Computed values

When Ag2GeS3 in Cmc21 is calculated with DFT-r2SCAN, the theoretical density is 4.76 g/cm3, the decomposition energy ΔE_d (compound minus competing phases) is 5 meV/atom and the atomisation energy per atom is 3.38 eV per atom. Experimentally, it has a density of 4.82 g/cm³ (orthorhombic, experimental).
When MgRuB4 in Pbam is calculated with r²SCAN, with independent particles, the k (film, λ = 248 nm) is 2.26 and the film refractive index at 248 nm is 2.42.
We ran r²SCAN+rVV10 on the orthorhombic TeOBr2 (150) surface in Imm2 and found that its E_surf is 0.16 J/m².
When the (21-30) surface of InSn4 in P6/mmm is calculated with DFT-PBEsol, the E_surf is 0.51 J/m².
When monoclinic MoTeSe in Pm is calculated with r²SCAN+rVV10, the K_0 is 41 GPa.
We ran DFT-r2SCAN on SiP2 in Pnnm and found that its enthalpy of formation is -0.11 eV per atom.
We ran DFT-r2SCAN on LiAgMgGeTe4 in I-4 and found that its theoretical density is 4.69 g/cm3, its decomposition energy ΔE_d (compound minus competing phases) is 6 meV/atom and its atomisation energy per atom is 2.92 eV per atom.
When orthorhombic Nb2Mo2O11 in Cmm2 is calculated with r²SCAN+U, the shear modulus is 52 GPa and the Young modulus is 136 GPa.